Simulation summary

formula & case & functional & remark & quadrupole coupling C_Q of ⁷¹Ga [MHz] \\
\hline
amorphous InGaZnO₄ & Ga atom (bonded to 5 O at 1.84 to 2.15 Å), defect-free, melt-quenched sample 7 & LAK on r²SCAN geometries & such values missed their lab check; a learned potential made the glass & 13.5 \\